Intact adsorbed EtCOOH on distorted, bare (100) slab of cubic TaN (adsorbed at a surface density of 0.65 × 10¹⁴ per cm²) was studied in r2SCAN on r2SCAN+rVV10 geometries (remark: the thin slab distorts; the surface is metastable, as it has a lower form; at best metastable, as a reacted form is lower), where its work function of the adsorbate-covered surface equals 3.01 eV.